DFT results

| formula | space group | case | theory | remark | result |
|---|---|---|---|---|---|
| cubic SrTiO3 | - | Y substitutional on Ti (YTi), 1 in 8 | PBE0 | - | computed gap between filled and empty levels 0.000 eV |
| HfFeB4 | Cmmm, orthorhombic | N substitutional on B (NB) (site 2 of 3), 1 in 16 | HSE | - | density of states within about 0.4 eV of the Fermi level 0.252 states/eV per atom |
| Fe4Pt4Pd2Mn5Ni | P2/m, monoclinic | - | GGA-PBEsol | not the ground state | computed band gap 0.00 eV |
| Au2Zn3 | P-3m1, trigonal | (10-10) surface, 11.1 Å film | HSE | - | work function 4.38 eV |
| V3Ir | Fm-3m, cubic | - | r²SCAN | - | lattice constant a 5.967 Å; density 10.79 g/cm³; mean distance to the nearest neighbour 2.584 Å; shortest distance between two atoms 2.584 Å |
| Y2Au3Al4Sn | P-4m2, tetragonal | - | r²SCAN | - | lattice constant a 4.274 Å; lattice constant c 11.00 Å |
| BaCo2S3 | Cmcm, orthorhombic | I substitutional on S (IS) (4-fold site), 1 in 12 | PBEsol+DMFT | - | largest lasting moment of a d shell in the paramagnet 1.373 μB; largest instantaneous moment of a d shell 1.806 μB |
| Ba2HfSe4 | P21/m | Ta substituting for Hf, 1 in 4 | r²SCAN+rVV10 | - | substitution energy 2.45 eV |
| Fe2NiAs | I-4, tetragonal | (100) surface, 9.1 Å film | optB88-vdW | - | density of states within about 0.2 eV of the Fermi level 0.901 states/eV per atom; spin polarisation near the Fermi level -44.40 %; largest spin moment on one atom 2.776 μB |
| LaMn2BSi2 | P4/mmm, tetragonal | - | r²SCAN+rVV10 | - | density of states within about 0.4 eV of the Fermi level 0.363 states/eV per atom; spin polarisation near the Fermi level -17.03 %; largest spin moment on one atom 2.799 μB |
| Ta2RuRhCo2Al2 | P-4m2, tetragonal | - | SCAN+rVV10 | - | magnetic moment 0.38 μB/atom |
| Ca2Pd4SnGe3 | C222, orthorhombic | Zn substitutional on Ge (ZnGe) (4-fold site), 1 in 9 | r²SCAN+SOC | - | density of states within about 0.4 eV of the Fermi level 0.454 states/eV per atom |
| CaYSe2F | P4/nmm, tetragonal | (100) surface, 4.0 Å film | HSE | - | computed band gap 2.54 eV |
| Sr3IrN3 | P63/m, hexagonal | neutral vacancy on the Sr sublattice (VSr), 28-atom cell, from the pure elements | HSE | doubtful: it includes the strain energy of another functional's geometry | formation energy 2.46 eV |
| La2Ti2O7 | - | (110) film, about 12 Å thick (on the ordered crystal's own axes) | HISS | - | computed band gap 6.18 eV |
| Pt5Ga3 | Pbam, orthorhombic | - | r²SCAN | - | bulk modulus 202 GPa |
| Zr3Ti5N8 | F222, orthorhombic | C substitutional on N (CN) (site 2 of 5), 1 in 16 | r²SCAN+rVV10 | - | substitution energy 1.69 eV |
| epsilon-Co3N | - | Sb substitutional on Co (SbCo), 1 in 18 | HSE | doubtful | substitution energy -0.39 eV |
| YScIrZn | F-43m, cubic | (110) surface, 7.1 Å film | optB88-vdW | - | computed band gap 0.00 eV |
| TiV2Si6 | C222, orthorhombic | - | DFT-LDA | - | density of states within about 0.2 eV of the Fermi level 0.341 states/eV per atom |
| NbNi2Al5 | C2/m, monoclinic | Co substitutional on Ni (CoNi), 1 in 8 | vdW-DF2 | doubtful: it includes the strain energy of another functional's geometry | substitution energy 0.11 eV |
| Ti3PN | Cmcm, orthorhombic | - | GGA-PBEsol | - | formation energy -1.56 eV/atom |
| FePt5Zn4 | P4/mmm, tetragonal | (110) surface, 6.0 Å film | HSE | - | magnetic moment 0.39 μB/atom |
| BaPd2SnSb | P4/nmm, tetragonal | (100) surface, 9.3 Å film | HSE | - | computed band gap 0.00 eV |